Co at the Σ5 (210)[001] symmetric tilt grain boundary in fcc Rh (one solute atom per 0.81 nm²) was studied in DFT (r2SCAN) (remark: not checked against measurements; the host has moments that may be an artifact), where its surface segregation energy from a substitutional site in bulk Rh, solute left at its as-cleaved site (negative if bound) equals -0.07 eV.